Formula, System, Method, Remark, ¹⁷O quadrupole coupling C_Q (eQV_zz/h) [MHz]
underdense amorphous InGaZnO₄ of density 5.53 g/cm³, "O atom (bonded to 2 In and 1 Ga at 1.83 to 2.23 Å), undefected host, quenched structure no. 5", r2SCAN with semicore states, such values missed their lab check; a learned potential made the glass, 5.71